Relaxed structures from a DFT study of an O vacancy near the interface of HfO2 on GaN(0001)

They can include metastable forms and reference structures, such as a clean host or a free molecule. Learned potentials proposed many of the starting structures, and made any amorphous part.

A periodic cell (Ga75H4Hf36N75O72, charge +1, net moment 1 μB), relaxed in r2SCAN:
262
Lattice="11.4785 0 0 -0.4415 11.47 0 0.3635 -0.1144 23.3649" pbc="T T T"
N 6.714 0.405 0.085
N 8.96 2.586 0.114
N 5.77 3.344 0.089
N 2.568 3.969 0.096
N 4.899 6.355 0.089
N 10.245 7.86 0.11
N 0.999 10.23 0.106
N 0.574 1.585 0.215
N 10.982 4.714 0.17
N 1.824 7.007 0.158
N 6.992 8.612 0.183
N 4.159 9.321 0.161
N 8.015 5.613 0.266
N 9.328 10.918 0.323
N 3.673 0.961 0.388
Ga 4.375 4.548 0.721
Ga 0.548 8.419 0.726
Ga 8.804 9.073 0.719
Ga 8.477 0.829 0.797
Ga 7.531 3.773 0.795
Ga 1.261 5.236 0.825
Ga 9.832 6.097 0.843
Ga 5.831 10.055 0.818
Ga 2.805 10.577 0.767
Ga 5.394 1.606 0.897
Ga 2.248 2.188 0.909
Ga 10.752 2.896 0.865
Ga 6.635 6.845 0.939
Ga 3.567 7.596 0.879
Ga -0.336 11.382 0.982
N 4.443 4.579 2.72
N 0.51 8.396 2.714
N 8.876 9.144 2.719
N 8.465 0.768 2.759
N 5.38 1.545 2.823
N 2.271 2.264 2.844
N 10.675 3.01 2.817
N 7.571 3.821 2.761
N 1.357 5.317 2.777
N 9.774 6.107 2.79
N 6.663 6.86 2.842
N 3.58 7.624 2.805
N 5.82 9.98 2.781
N 2.729 10.668 2.758
N -0.377 11.417 2.883
Ga 6.71 0.275 3.437
Ga 3.611 0.983 3.418
Ga 8.894 2.542 3.423
Ga 5.795 3.342 3.407
Ga 2.7 4.063 3.417
Ga 11.081 4.811 3.433
Ga 8.016 5.595 3.437
Ga 4.888 6.339 3.43
Ga 1.799 7.11 3.399
Ga 10.216 7.905 3.387
Ga 7.125 8.675 3.407
Ga 4.058 9.423 3.405
Ga 0.98 10.148 3.429
Ga 9.306 10.921 3.417
Ga 0.505 1.749 3.473
N 6.701 0.268 5.383
N 3.605 1.013 5.372
N 0.493 1.781 5.413
N 8.89 2.556 5.384
N 5.806 3.336 5.362
N 2.707 4.085 5.375
N 11.085 4.841 5.393
N 8.008 5.617 5.386
N 4.91 6.376 5.377
N 1.813 7.132 5.361
N 10.209 7.912 5.356
N 7.128 8.676 5.365
N 4.049 9.428 5.362
N 0.952 10.183 5.381
N 9.319 10.957 5.373
Ga 11.53 -0.013 6.006
Ga 8.461 0.772 6.031
Ga 5.374 1.545 5.99
Ga 2.271 2.289 5.989
Ga 10.649 3.061 6.041
Ga 7.571 3.835 6.017
Ga 4.478 4.595 6
Ga 1.375 5.354 6.009
Ga 9.77 6.135 6.02
Ga 6.679 6.9 6.008
Ga 3.581 7.653 5.995
Ga 0.492 8.405 6.008
Ga 8.886 9.182 6.023
Ga 5.81 9.951 6.004
Ga 2.721 10.698 5.996
N 5.384 1.559 7.942
N 2.264 2.302 7.938
N 4.491 4.61 7.946
N 2.715 10.715 7.944
N 11.528 0.013 7.963
N 8.465 0.789 7.988
N 10.652 3.076 8.014
N 7.58 3.855 7.973
N 1.374 5.364 7.979
N 9.761 6.151 7.988
N 6.677 6.927 7.97
N 3.576 7.669 7.958
N 0.485 8.418 7.963
N 8.886 9.21 7.981
N 5.808 9.971 7.955
Ga 3.612 1.039 8.532
Ga 2.728 4.081 8.536
Ga 6.697 0.278 8.601
Ga 0.511 1.784 8.6
Ga 8.875 2.57 8.635
Ga 5.817 3.34 8.585
Ga 11.075 4.876 8.617
Ga 7.987 5.648 8.616
Ga 4.91 6.401 8.579
Ga 1.812 7.158 8.591
Ga 10.195 7.941 8.633
Ga 7.125 8.715 8.634
Ga 4.051 9.456 8.58
Ga 0.938 10.211 8.558
Ga 9.336 10.983 8.654
N 3.628 1.052 10.461
N 5.83 3.366 10.539
N 2.76 4.069 10.481
N 4.888 6.415 10.535
N 4.053 9.476 10.536
N 0.939 10.22 10.496
N 6.709 0.307 10.553
N 0.531 1.793 10.585
N 8.866 2.594 10.621
N 11.068 4.892 10.617
N 7.958 5.681 10.579
N 1.792 7.149 10.577
N 10.189 7.972 10.59
N 7.114 8.764 10.589
N 9.348 11.015 10.622
Ga 5.38 1.579 11.135
Ga 2.33 2.295 11.09
Ga 10.662 3.077 11.128
Ga 4.504 4.623 11.118
Ga 1.418 5.306 11.057
Ga 3.578 7.704 11.126
Ga 0.474 8.48 11.145
Ga 2.707 10.75 11.056
Ga 11.568 -0.018 11.238
Ga 8.446 0.788 11.24
Ga 7.554 3.903 11.22
Ga 9.714 6.206 11.224
Ga 6.643 7 11.177
Ga 8.87 9.236 11.35
Ga 5.788 10.041 11.25
O 5.256 1.565 12.937
O 1.825 5.133 12.89
H 8.825 9.348 12.904
O 2.542 10.972 12.859
O 2.392 2.354 13.015
O 10.643 2.834 12.991
O 4.631 4.537 13.029
O 9.392 6.409 13.013
O 6.278 7.136 13.002
O 3.408 7.853 12.982
O 0.669 8.568 13.035
O 7.584 4.014 13.147
O 5.663 10.219 13.115
O -0.116 11.396 13.115
O 8.361 0.85 13.16
Hf 1.636 6.963 13.809
Hf 0.569 1.687 14.021
Hf 3.996 0.749 14.129
Hf 8.884 2.716 14.082
Hf 3.049 3.992 14.146
Hf 6.193 5.42 14.158
Hf 5.005 8.469 14.206
Hf 1.408 10.042 14.401
Hf 7.057 11.205 14.663
O 0.028 6.196 14.857
Hf 9.485 6.312 14.899
O 6.84 9.111 14.941
O 4.761 6.581 14.953
O 3.413 10.291 15.039
O 1.981 0.622 15.12
O 1.363 3.181 15.274
O 2.468 5.607 15.334
O 1.978 8.152 15.344
O 10.463 1.624 15.365
O 3.941 2.495 15.421
O 9.639 4.334 15.441
O 5.642 0.476 15.496
O 7.8 1.672 15.637
O 7.537 6.271 15.577
O 6.088 4.098 15.71
O 0.021 9.924 15.886
O 8.666 10.667 15.871
Hf 0.649 4.829 16.27
O 9.643 7.901 16.278
O 4.548 8.568 16.337
Hf 10.829 -0.011 16.69
Hf 5.925 2.263 16.669
Hf 3.371 7.05 16.672
Hf 7.784 8.789 16.653
Hf 9.238 2.767 16.923
Hf 4.363 10.546 16.911
Hf 2.524 2.171 17.037
O 4.714 5.609 17.242
O 6.389 10.254 17.175
Hf 6.746 5.354 17.413
Hf 11.398 8.421 17.397
O 0.778 1.319 17.488
O 2.238 4.241 17.459
O 7.471 3.349 17.627
O 10.971 3.806 17.643
O 0.273 6.339 17.568
O 3.457 0.451 17.705
O 1.874 8.717 17.848
O 6.915 7.423 17.923
O 9.843 1.196 18.128
O 4.39 2.82 18.061
O 5.946 0.802 18.256
O 10.693 10.136 18.279
O 8.605 5.712 18.563
O 8.243 9.506 18.68
Hf 3.757 4.745 18.796
O 3.157 6.728 18.78
O 4.438 9.783 18.825
Hf 10.486 5.471 19.035
Hf 11.495 2.213 19.227
O 5.882 4.852 19.248
O 10.345 7.606 19.206
Hf 6.398 10.522 19.219
O 2.15 2.549 19.346
Hf 4.263 1.108 19.619
Hf 2.855 8.79 19.576
Hf 8.008 7.531 19.674
O 10.028 3.572 19.791
Hf 9.626 10.48 19.977
O 2.354 10.605 20.314
O 8.321 0.15 20.437
O 11.412 0.567 20.362
O 6.468 8.844 20.401
O 1.472 5.05 20.552
O 5.694 0.036 20.727
O 5.51 2.481 20.66
O 1.351 7.786 20.797
O 3.929 4.696 20.952
O 4.007 7.769 21.044
O 9.025 8.744 21.038
Hf 6.134 4.398 21.145
O 10.111 5.834 21.093
O 6.977 6.415 21.144
O 11.184 9.831 21.217
O 0.244 2.867 21.342
O 7.892 3.368 21.305
Hf 10.834 7.835 21.334
O 2.971 1.405 21.369
Hf 2.175 3.284 21.421
Hf 7.047 1.336 21.512
Hf 2.622 6.394 21.498
Hf 1.062 11.325 21.601
Hf 9.98 3.843 21.784
Hf 5.791 7.966 22.025
H 8.263 5.737 22.64
H 3.993 0.95 22.734
H 9.79 10.827 22.676

A periodic cell (Ga75H4Hf36N75O72, charge -1, net moment 1 μB), relaxed in r2SCAN:
262
Lattice="11.4785 0 0 -0.4415 11.47 0 0.3635 -0.1144 23.3649" pbc="T T T"
N 6.719 0.418 0.069
N 8.946 2.6 0.066
N 5.774 3.37 0.068
N 2.566 3.974 0.104
N 10.978 4.726 0.136
N 4.895 6.374 0.094
N 1.837 7.022 0.135
N 10.253 7.867 0.069
N 0.998 10.251 0.093
N 0.575 1.593 0.163
N 7.002 8.63 0.186
N 4.167 9.341 0.189
N 8.013 5.631 0.251
N 9.332 10.926 0.307
N 3.671 0.974 0.36
Ga 4.372 4.563 0.715
Ga 0.554 8.428 0.69
Ga 8.82 9.075 0.705
Ga 8.483 0.844 0.775
Ga 10.732 2.911 0.807
Ga 7.542 3.784 0.774
Ga 1.26 5.258 0.799
Ga 9.837 6.109 0.818
Ga 5.841 10.074 0.829
Ga 2.801 10.59 0.758
Ga 5.395 1.622 0.87
Ga 2.249 2.199 0.893
Ga 6.634 6.856 0.934
Ga 3.561 7.604 0.88
Ga -0.334 11.39 0.971
N 8.472 0.763 2.741
N 7.578 3.816 2.745
N 4.447 4.574 2.712
N 0.515 8.394 2.693
N 8.886 9.137 2.708
N 5.383 1.541 2.8
N 2.272 2.257 2.827
N 10.68 3.003 2.778
N 1.359 5.317 2.758
N 9.779 6.104 2.77
N 6.668 6.856 2.837
N 3.583 7.621 2.807
N 5.829 9.976 2.785
N 2.733 10.666 2.75
N -0.371 11.417 2.869
Ga 6.717 0.272 3.426
Ga 3.614 0.978 3.408
Ga 8.905 2.536 3.406
Ga 5.8 3.336 3.395
Ga 2.7 4.059 3.403
Ga 11.086 4.802 3.41
Ga 8.023 5.589 3.426
Ga 4.892 6.333 3.427
Ga 1.799 7.107 3.394
Ga 10.227 7.897 3.377
Ga 7.135 8.667 3.405
Ga 4.062 9.418 3.402
Ga 0.984 10.14 3.42
Ga 9.313 10.913 3.406
Ga 0.507 1.749 3.461
N 6.71 0.242 5.371
N 3.61 0.992 5.361
N 0.503 1.762 5.402
N 8.905 2.529 5.372
N 5.812 3.312 5.352
N 2.713 4.065 5.364
N 11.096 4.819 5.375
N 8.018 5.595 5.378
N 4.916 6.355 5.374
N 1.818 7.115 5.359
N 10.22 7.889 5.35
N 7.137 8.652 5.364
N 4.054 9.407 5.361
N 0.958 10.162 5.377
N 9.331 10.93 5.364
Ga 8.47 0.742 6.02
Ga 5.38 1.515 5.978
Ga 2.281 2.27 5.987
Ga 10.664 3.043 6.037
Ga 7.582 3.807 6.001
Ga 4.482 4.573 5.997
Ga 1.382 5.334 6.009
Ga 9.785 6.109 6.013
Ga 6.685 6.874 6.01
Ga 3.586 7.63 6
Ga 0.498 8.383 6.017
Ga 8.897 9.154 6.024
Ga 5.816 9.924 6.004
Ga 2.727 10.676 5.998
Ga 11.099 11.439 6.003
N 5.394 1.502 7.924
N 2.284 2.272 7.937
N 4.497 4.574 7.945
N 2.722 10.681 7.949
N 11.54 -0.012 7.963
N 8.474 0.733 7.979
N 10.676 3.05 8.015
N 7.594 3.804 7.957
N 1.387 5.337 7.98
N 9.78 6.11 7.981
N 6.681 6.882 7.975
N 3.583 7.632 7.966
N 0.49 8.386 7.98
N 8.897 9.165 7.987
N 5.81 9.921 7.957
Ga 3.626 1.005 8.543
Ga 6.702 0.224 8.601
Ga 0.537 1.756 8.61
Ga 8.899 2.512 8.603
Ga 5.82 3.282 8.551
Ga 2.733 4.052 8.553
Ga 11.1 4.852 8.643
Ga 8.006 5.601 8.592
Ga 4.91 6.361 8.599
Ga 1.823 7.125 8.614
Ga 7.132 8.67 8.641
Ga 4.051 9.415 8.598
Ga 0.946 10.184 8.569
Ga 10.199 7.89 8.652
Ga 9.356 10.936 8.654
N 3.653 1.012 10.471
N 5.836 3.268 10.488
N 2.772 4.039 10.495
N 7.981 5.598 10.547
N 0.942 10.196 10.508
N 6.715 0.213 10.554
N 0.571 1.768 10.598
N 8.903 2.494 10.588
N 4.884 6.364 10.571
N 1.803 7.121 10.607
N 10.187 7.893 10.617
N 7.121 8.692 10.6
N 4.04 9.425 10.557
N 9.378 10.944 10.626
N 11.112 4.867 10.659
Ga 2.381 2.271 11.14
Ga 10.685 3.045 11.095
Ga 7.568 3.8 11.091
Ga 4.532 4.539 11.127
Ga 1.474 5.281 11.15
Ga 6.67 6.91 11.149
Ga 0.469 8.449 11.137
Ga 2.712 10.72 11.085
Ga 8.452 0.685 11.213
Ga 5.406 1.501 11.166
Ga 3.57 7.666 11.194
Ga 11.584 -0.026 11.26
Ga 9.71 6.129 11.298
Ga 5.777 9.952 11.283
Ga 8.88 9.168 11.362
H 8.849 9.257 12.915
O 2.509 11.016 12.872
O 5.381 1.312 12.973
O 2.532 2.372 13.039
O 10.623 2.879 12.967
O 7.587 3.743 13
O 4.815 4.237 12.957
O 2.091 5.249 12.964
O 6.389 6.943 12.994
O 0.619 8.629 13.019
O 0.336 0.062 13.135
O 9.222 6.232 13.065
O 3.372 7.896 13.082
O 5.626 9.956 13.146
O 8.335 0.637 13.154
Hf 8.866 2.528 13.936
Hf 1.54 7.033 13.878
Hf 0.704 1.899 13.98
Hf 6.42 5.145 14.083
Hf 3.93 0.822 14.153
Hf 5.122 8.088 14.182
Hf 3.367 4.34 14.362
Hf 1.248 10.18 14.358
O 4.675 6.083 14.623
O 11.423 5.983 14.663
Hf 6.919 11.111 14.659
Hf 9.427 6.229 14.992
O 6.824 9.013 14.982
O 1.886 0.784 15.165
O 1.495 3.376 15.206
O 3.114 10.437 15.171
O 10.493 1.784 15.337
O 2.387 5.886 15.437
O 5.581 0.41 15.539
O 3.98 2.514 15.464
O 1.487 8.247 15.487
O 7.787 1.722 15.578
O 7.441 6.28 15.56
O 5.978 4.096 15.743
O -0.137 10.125 15.816
O 8.57 10.723 15.877
O 4.311 8.396 16.144
O 9.677 7.93 16.225
Hf 0.658 4.903 16.288
Hf 10.737 0.172 16.677
Hf 5.976 2.233 16.691
O 9.831 5.137 16.725
Hf 7.835 8.857 16.666
Hf 9.289 3.062 16.85
Hf 4.223 10.425 16.861
Hf 2.52 2.208 17.036
Hf 2.994 7.133 16.965
O 6.261 10.192 17.13
Hf -0.018 8.561 17.209
O 4.632 5.841 17.289
O 2.393 4.322 17.358
Hf 6.659 5.453 17.409
O 0.588 6.522 17.505
O 0.836 1.231 17.552
O 7.483 3.455 17.567
O 11.315 3.641 17.632
O 3.53 0.499 17.717
O 6.898 7.505 17.892
O 2.001 8.851 17.88
O 9.8 1.392 18.047
O 4.407 2.823 18.101
O 10.658 10.187 18.21
O 6.081 0.899 18.33
O 8.208 9.582 18.665
Hf 3.791 4.729 18.797
Hf 10.343 5.565 18.787
O 8.384 5.776 18.772
O 4.43 9.802 18.828
O 3.046 6.709 19.032
O 10.365 7.621 19.09
Hf 11.497 2.272 19.195
O 5.838 4.856 19.241
Hf 6.384 10.566 19.169
O 2.107 2.739 19.339
Hf 4.31 1.14 19.63
O 10.033 3.711 19.653
Hf 7.94 7.579 19.699
Hf 2.853 8.903 19.704
Hf 9.651 10.488 19.95
O 11.405 0.571 20.322
O 2.365 10.708 20.343
O 8.35 0.174 20.427
O 6.453 8.909 20.424
O 5.705 0.053 20.735
O 5.532 2.503 20.684
O 1.351 5.122 20.768
O 1.354 7.881 20.837
O 3.89 4.699 20.949
O 10.03 5.9 21.026
O 9.045 8.752 20.997
O 4.01 7.897 21.099
Hf 6.133 4.417 21.152
O 6.906 6.453 21.157
O 11.186 9.848 21.206
O 2.949 1.478 21.325
O 11.643 2.86 21.289
O 7.908 3.418 21.262
Hf 10.838 7.811 21.271
Hf 2.108 3.336 21.442
Hf 2.637 6.428 21.446
Hf 7.083 1.347 21.496
Hf 1.453 -0.073 21.604
Hf 9.966 3.936 21.674
Hf 5.788 8.017 22.048
H 8.265 5.759 22.626
H 3.989 0.963 22.707
H 9.793 10.822 22.66

A periodic cell (Ga75H4Hf36N75O72, charge +2), relaxed in r2SCAN:
262
Lattice="11.4785 0 0 -0.4415 11.47 0 0.3635 -0.1144 23.3649" pbc="T T T"
N 6.723 0.416 0.075
N 8.977 2.599 0.111
N 5.78 3.369 0.081
N 2.573 3.989 0.103
N 4.902 6.375 0.1
N 10.254 7.872 0.103
N 1.006 10.241 0.101
N 0.587 1.604 0.199
N 10.993 4.729 0.161
N 1.831 7.022 0.188
N 7 8.623 0.184
N 4.165 9.332 0.157
N 8.024 5.624 0.263
N 9.338 10.93 0.312
N 3.684 0.974 0.394
Ga 4.386 4.566 0.729
Ga 0.552 8.431 0.737
Ga 8.812 9.085 0.718
Ga 8.487 0.842 0.794
Ga 7.543 3.785 0.796
Ga 1.262 5.248 0.845
Ga 9.839 6.106 0.843
Ga 5.837 10.068 0.82
Ga 2.815 10.59 0.772
Ga 5.407 1.625 0.89
Ga 2.257 2.197 0.917
Ga 10.763 2.911 0.865
Ga 6.646 6.855 0.947
Ga 3.578 7.615 0.9
Ga -0.329 11.402 0.976
N 4.446 4.589 2.724
N 0.511 8.408 2.719
N 8.88 9.154 2.716
N 8.469 0.777 2.754
N 5.386 1.555 2.817
N 2.275 2.273 2.846
N 10.681 3.02 2.816
N 7.576 3.829 2.759
N 1.359 5.326 2.788
N 9.778 6.116 2.789
N 6.667 6.869 2.847
N 3.583 7.636 2.819
N 5.822 9.989 2.78
N 2.732 10.676 2.758
N -0.373 11.429 2.876
Ga 6.714 0.284 3.435
Ga 3.616 0.991 3.417
Ga 8.899 2.549 3.422
Ga 5.799 3.35 3.408
Ga 2.704 4.072 3.423
Ga 11.082 4.819 3.438
Ga 8.02 5.602 3.438
Ga 4.892 6.348 3.436
Ga 1.8 7.122 3.407
Ga 10.217 7.914 3.389
Ga 7.128 8.685 3.409
Ga 4.061 9.435 3.413
Ga 0.981 10.159 3.432
Ga 9.311 10.93 3.414
Ga 0.508 1.758 3.477
N 6.699 0.271 5.381
N 3.602 1.017 5.372
N 0.492 1.785 5.416
N 8.89 2.559 5.384
N 5.804 3.34 5.362
N 2.704 4.089 5.38
N 11.083 4.846 5.397
N 8.007 5.622 5.388
N 4.908 6.382 5.381
N 1.81 7.139 5.367
N 10.208 7.917 5.358
N 7.126 8.682 5.367
N 4.046 9.434 5.368
N 0.949 10.189 5.385
N 9.32 10.96 5.371
Ga 11.529 -0.008 6.008
Ga 8.459 0.774 6.026
Ga 5.371 1.547 5.985
Ga 2.269 2.293 5.992
Ga 10.649 3.065 6.041
Ga 7.57 3.838 6.012
Ga 4.475 4.6 5.999
Ga 1.373 5.359 6.012
Ga 9.77 6.141 6.018
Ga 6.677 6.905 6.007
Ga 3.578 7.659 5.998
Ga 0.488 8.411 6.013
Ga 8.885 9.186 6.022
Ga 5.807 9.956 6.005
Ga 2.718 10.702 6
N 5.374 1.554 7.939
N 2.258 2.303 7.943
N 4.481 4.612 7.946
N 11.522 0.015 7.969
N 8.458 0.784 7.986
N 10.648 3.078 8.019
N 7.573 3.852 7.972
N 1.368 5.367 7.984
N 9.759 6.153 7.986
N 6.669 6.927 7.971
N 3.568 7.671 7.963
N 0.477 8.42 7.971
N 8.882 9.209 7.984
N 5.798 9.969 7.959
N 2.706 10.714 7.951
Ga 3.604 1.037 8.533
Ga 2.72 4.082 8.537
Ga 6.686 0.276 8.593
Ga 0.505 1.784 8.601
Ga 8.87 2.563 8.62
Ga 5.803 3.336 8.567
Ga 11.07 4.88 8.616
Ga 7.985 5.649 8.597
Ga 4.9 6.402 8.575
Ga 1.805 7.16 8.594
Ga 10.188 7.939 8.638
Ga 7.119 8.716 8.629
Ga 4.041 9.455 8.587
Ga 0.93 10.212 8.566
Ga 9.331 10.98 8.651
N 3.615 1.047 10.466
N 5.807 3.354 10.521
N 2.748 4.069 10.488
N 4.875 6.413 10.539
N 0.926 10.22 10.51
N 6.693 0.3 10.55
N 0.52 1.794 10.597
N 8.857 2.578 10.615
N 11.059 4.894 10.624
N 7.957 5.673 10.563
N 1.782 7.15 10.585
N 10.178 7.961 10.603
N 7.104 8.758 10.589
N 4.036 9.47 10.552
N 9.338 11.008 10.625
Ga 5.365 1.572 11.134
Ga 2.321 2.294 11.088
Ga 10.65 3.08 11.11
Ga 7.534 3.892 11.148
Ga 4.495 4.618 11.112
Ga 1.41 5.309 11.062
Ga 6.64 6.985 11.141
Ga 3.56 7.699 11.143
Ga 2.693 10.749 11.071
Ga 11.555 -0.016 11.247
Ga 8.429 0.768 11.219
Ga 9.703 6.198 11.235
Ga 0.462 8.477 11.15
Ga 5.775 10.035 11.24
Ga 8.86 9.229 11.352
O 5.247 1.538 12.938
O 1.831 5.146 12.899
H 8.824 9.335 12.905
O 2.526 10.979 12.879
O 2.393 2.354 13.026
O 10.584 2.856 12.99
O 4.641 4.515 13.027
O 9.359 6.352 13.04
O 6.316 7.081 12.984
O 3.406 7.83 13.018
O 0.655 8.562 13.048
O 0.304 -0.043 13.127
O 7.549 3.949 13.075
O 5.663 10.185 13.121
O 8.321 0.826 13.169
Hf 1.602 6.969 13.839
Hf 0.552 1.729 14.021
Hf 8.82 2.688 13.994
Hf 3.964 0.777 14.139
Hf 3.047 4.005 14.139
Hf 5.116 8.383 14.123
Hf 6.22 5.354 14.154
Hf 1.377 10.065 14.413
Hf 7.05 11.157 14.689
O 0.003 6.063 14.867
Hf 9.462 6.227 14.918
O 4.805 6.521 14.944
O 6.926 9.08 14.892
O 3.293 10.401 15.135
O 1.879 0.652 15.153
O 1.364 3.211 15.277
O 2.503 5.62 15.343
O 10.448 1.66 15.372
O 3.93 2.497 15.442
O 9.325 4.182 15.388
O 1.92 8.138 15.391
O 5.677 0.493 15.481
O 7.866 1.787 15.641
O 7.515 6.295 15.585
O 6.127 4.074 15.715
O -0.026 9.916 15.87
O 8.671 10.678 15.877
O 4.581 8.596 16.199
Hf 0.752 4.847 16.342
O 9.651 7.848 16.258
Hf 3.467 7.042 16.611
Hf 7.804 8.744 16.639
Hf 10.845 0.001 16.655
Hf 5.895 2.265 16.696
Hf 4.364 10.55 16.897
Hf 9.191 2.768 17.04
Hf 2.524 2.152 17.067
O 6.407 10.242 17.117
O 4.719 5.56 17.232
Hf 6.736 5.348 17.426
Hf 11.4 8.436 17.399
O 0.755 1.336 17.504
O 2.265 4.226 17.511
O 10.906 3.857 17.561
O 0.296 6.364 17.597
O 3.466 0.456 17.713
O 7.426 3.321 17.718
O 6.899 7.417 17.924
O 1.811 8.823 17.907
O 9.813 1.205 18.116
O 4.399 2.831 18.091
O 5.945 0.771 18.232
O 10.662 10.165 18.254
O 8.597 5.706 18.553
O 3.201 6.786 18.689
O 8.239 9.486 18.67
O 4.453 9.726 18.777
Hf 3.753 4.79 18.855
Hf 10.477 5.49 19.015
O 10.324 7.616 19.201
Hf 6.399 10.497 19.187
Hf 11.528 2.194 19.26
O 2.16 2.48 19.344
O 5.876 4.896 19.269
Hf 4.27 1.113 19.631
Hf 2.856 8.78 19.573
O 10.043 3.557 19.745
Hf 7.998 7.537 19.681
Hf 9.627 10.462 19.97
O 2.407 10.609 20.335
O 8.328 0.128 20.408
O 11.391 0.579 20.392
O 1.666 5.018 20.433
O 6.468 8.837 20.401
O 5.707 0.015 20.7
O 5.543 2.468 20.651
O 1.372 7.725 20.806
O 4.007 4.68 21.011
O 4.021 7.734 21.043
O 9.037 8.745 21.044
O 10.175 5.815 21.073
Hf 6.165 4.391 21.159
O 7.006 6.414 21.165
O 11.231 9.815 21.161
O 0.277 2.925 21.322
O 7.925 3.343 21.29
Hf 10.852 7.833 21.336
O 2.997 1.41 21.379
Hf 2.221 3.281 21.445
Hf 7.065 1.311 21.492
Hf 2.668 6.386 21.557
Hf 1.087 11.309 21.605
Hf 9.99 3.835 21.771
Hf 5.803 7.97 22.044
H 8.265 5.754 22.639
H 4.003 0.96 22.74
H 9.791 10.849 22.665
